Computed values

- MoCu₂ (I4/mmm): TPSS density of states N(E) averaged over approximately E_F ± 0.2 eV 0.625 states/eV per atom, mean Fermi speed 5.309 10⁵ m/s
- ordered In₀.₂₅Ga₀.₅Al₀.₂₅Sb (Pmm2): DD-RSH-CAM theoretical electronic band gap 0.80 eV
- LaLuNb₂O₈ (Cm), (001)-plane biaxial strain: +2%: r²SCAN+rVV10 E_strain 8.230 meV/atom, average in-plane normal stress (+ tensile, − compressive) 4.916 GPa
- CGe₂Pb₅ (I-42m): DFT-PBEsol enthalpy of formation 0.63 eV per atom
- Cu₂PbTe₃ (Imm2): DFT-HSE06 volume per atom 29.9 Å³/atom
- La2Ag2O5 (C2/m), at 4 GPa: DFT-PBEsol volume per atom 14.3 Å³/atom
- Li4PbSb2 (R-3m): PBEsol+SOC theoretical min. direct gap 0.556 eV
- BaAgZn₂Ga (Imm2), under an applied pressure of 2 GPa: r²SCAN+SOC volume per atom 21.8 Å³/atom